Computed values

N12-SX predicts that Ag₂BGaO₄ (I-4) (remark: doubtful) has a reciprocal of the direction-averaged inverse hole effective mass of 2.860 m_e.
PBEsol gives ClLiMgSe (R3m) (remark: doubtful) a reciprocal of the direction-averaged inverse hole effective mass of 0.608 m_e.
PBEsol gives BLaN₂ (R-3m) a reciprocal of the direction-averaged inverse hole effective mass of 0.797 m_e, a G_Hill of 26.70 GPa, a Hill-averaged Young's modulus of 73.96 GPa, an elastic tensor component C11 of 166.4 GPa and an elastic tensor component C12 of 69.29 GPa.
PBEsol gives HgMg3S4 (P-4m2) a reciprocal of the direction-averaged inverse hole effective mass of 0.628 m_e, a G_Hill of 17.31 GPa, a Hill-averaged Young's modulus of 47.28 GPa, an elastic tensor component C11 of 89.33 GPa and an elastic tensor component C12 of 37.40 GPa.
r2SCAN predicts that CaMg₂SSe₂ (Imm2) has a reciprocal of the direction-averaged inverse hole effective mass of 0.477 m_e, a highest zone-center phonon frequency of the computed cell of 266.4 1/cm and an enthalpy of mixing ΔH_mix from the Immm end members CaMg₂S₃ and CaMg₂Se₃ of 8.697 meV atom⁻¹.
PBEsol gives Mg₃Se₄Zn (Amm2) a reciprocal of the direction-averaged inverse hole effective mass of 0.790 m_e, a highest zone-center phonon frequency of the computed cell of 309.1 1/cm and an enthalpy of mixing ΔH_mix from the P42/mnm end members MgSe and ZnSe of 11.21 meV atom⁻¹.
r2SCAN gives Pb₇S₂Se₂Te₃ (C2/m) a reciprocal of the direction-averaged inverse hole effective mass of 0.135 m_e.
PBEsol gives Ba2Bi2O2Te3 (C2/m) (remark: doubtful) a reciprocal of the direction-averaged inverse hole effective mass of 0.314 m_e.
PBEsol gives LiScSe₄Zn₂ (I-42m) (remark: doubtful) a reciprocal of the direction-averaged inverse hole effective mass of 1.081 m_e.
LDA predicts that NaLi2As (R3m) (remark: doubtful: the gap is so narrow that the bands may be inverted) has a reciprocal of the direction-averaged inverse hole effective mass of 0.223 m_e.
HSE06 predicts that Ba2AlNbO6 (Fm-3m) (remark: doubtful) has a reciprocal of the direction-averaged inverse hole effective mass of 1.196 m_e.
v2-sregTM gives Cd₄S₂SeTe (I-4) a reciprocal of the direction-averaged inverse hole effective mass of 0.281 m_e.
r2SCAN predicts that Be₃Mg₂S₄Se (Imm2) has a reciprocal of the direction-averaged inverse hole effective mass of 0.777 m_e.
HISS predicts that BrCl₃CsGeRb (Imm2) has a reciprocal of the direction-averaged inverse hole effective mass of 0.203 m_e and a highest zone-center phonon frequency of the computed cell of 218.6 1/cm.
r2SCAN+rVV10 gives AlHfLiPt (F-43m) a reciprocal of the direction-averaged inverse hole effective mass of 0.697 m_e.
LDA predicts that NaS₂Sc (P-3m1) has a reciprocal of the direction-averaged inverse hole effective mass of 0.462 m_e.